Simulation summary

When VCrB2 [C2/m] is calculated with rSCAN, the density of states within about 0.4 eV of the Fermi level is 0.539 states/eV per atom.
When Ir3Ru4 [Imm2] is calculated with SevenNet-0 (machine-learned potential), the lowest optical phonon at the zone centre (negative if imaginary) is -73.84 cm⁻¹.
When PtVMoS6 [Cm] (at 4 GPa) is calculated with r2SCAN+rVV10, the volume is 16.6 Å³/atom.
We ran SevenNet-l3i5 (machine-learned potential) on BaMn2Ge2 [I4/mmm] (+2% biaxial strain in the (001) plane) (remark: doubtful: it relaxed to a cell whose proportions differ from the given one's by over 8%) and found that its volume is 21.6 Å³/atom.
When chalcopyrite CdSnAs2 [I-42d] (+1.5% biaxial strain in the (110) plane, other dimensions held) is calculated with DFT-r2SCAN, the energy relative to the unstrained cell is 4.665 meV/atom and the mean in-plane stress, positive in tension is 1.831 GPa.
When VSb3Te8 [R-3m] is calculated with DFT (LDA) (remark: doubtful: it includes the strain energy of another functional's geometry), the formation energy is -0.06 eV/atom.
When ZrTa4Mo [Amm2] (+3% biaxial strain in the (010) plane, other dimensions held) is calculated with EAM (force field), the energy relative to the unstrained cell is 39.83 meV/atom and the mean in-plane stress, positive in tension is 10.95 GPa.
When Hf2Nb2Ge3 [R-3m] is calculated with DFT-r2SCAN, the density is 9.258 g/cm³, the mean distance to the nearest neighbour is 2.630 Å, the lattice constant a is 4.008 Å, the lattice constant c is 29.42 Å and the mean distance from the Hf site to its 6 nearest neighbours is 2.740 Å.
When MnFeCo6Ga4 [I4/mmm] is calculated with BEEF-vdW (remark: doubtful: it includes the strain energy of another functional's geometry), the formation energy is -0.19 eV/atom.
We ran HISS on mercuric telluride (HgTe) [P6_3/mmc] (remark: doubtful: it relaxed to a cell whose proportions differ from the given one's by over 8%) and found that its density of states within about 0.2 eV of the Fermi level is 0.087 states/eV per atom.
When N [P63/mmc] is calculated with TASK (remark: doubtful: the differences between the cells may be largely numerical noise or rounding), the electron effective mass is 2.89 m_e.
When MgCd3SeTe3 [P3m1] is calculated with DFT-r2SCAN, the onset of strong absorption (10 per μm) is 2.752 eV, the reflectance at 589 nm is 23.17 %, the refractive index at 589 nm is 2.846, the extinction coefficient at 589 nm is 0.156, the refractive index at 193 nm is 1.723 and the extinction coefficient at 193 nm is 2.004.
We ran DFT-r2SCAN on Ag4CuNiSn2 [Pm] and found that its lattice constant a is 5.235 Å, its lattice constant b is 4.525 Å, its lattice constant c is 5.783 Å, its density is 9.610 g/cm³, its mean distance to the nearest neighbour is 2.692 Å and its β of the conventional cell is 93.77 °.
When UZnGa [P63/mmc] is calculated with DFT-HSE06, the calculated band gap is 0.00 eV.
We ran DFT (LDA) on TiMo3Ge8 [Pm] (remark: doubtful: it includes the strain energy of another functional's geometry) and found that its formation energy is -0.27 eV/atom.
We ran DFT-PBEsol on Ru3GaC [Pm-3m] and found that its volume is 12.6 Å³/atom.
When Co3Ni5B8 [Cm] is calculated with OFR2 (remark: doubtful: it includes the strain energy of another functional's geometry), the formation energy is -0.30 eV/atom.
When CFN [I4mm] (at 2 GPa) is calculated with HSE06+D3, the lattice constant a is 4.069 Å, the lattice constant c is 5.240 Å, the density is 1.723 g/cm³, the mean distance to the nearest neighbour is 1.186 Å and the mean distance from the F site to its first shell of neighbours is 1.253 Å.
When indium monoselenide (InSe) [P6_3mc] is calculated with RS-DDH, the calculated smallest direct gap is 1.163 eV. In the lab, InSe (rhombohedral, R3m) shows a smallest direct gap of 1.35 eV.
We ran r2SCAN-L on TiTaRu2Ga4 [P4mm] and found that its density of states within about 0.2 eV of the Fermi level is 0.694 states/eV per atom.
We ran DFT-r2SCAN on pyrochlore Lu2V2O7 [Fd-3m] (spins alternating (001) planes) and found that its magnetic moment is 0.00 μB/atom. Experiment gives Lu2V2O7 (pyrochlore, Fd-3m) a saturation moment per atom of 0.169 μB (4.2 K).
When MgSn5S6 [C2/m] is calculated with DFT-PBEsol (remark: doubtful: the gap is so narrow that the bands may be crossed or inverted), the calculated smallest direct gap is 0.188 eV.
We ran r2SCAN+rVV10+SOC on SrCaPd2Al4Si2 [C2] (+2.4% biaxial strain in the (100) plane, other dimensions held) and found that its density of states within about 0.2 eV of the Fermi level is 0.274 states/eV per atom.
We ran PET-MAD-S 1.6 (machine-learned potential) on Sc2Ru4GaSn [P4/mmm] and found that its elastic constant C44 is 73.02 GPa, its Poisson's ratio (Hill average) is 0.307, its longitudinal speed of sound in a polycrystal is 5.317 km/s, its transverse speed of sound in a polycrystal is 2.804 km/s and its elastic Debye temperature is 374.6 K.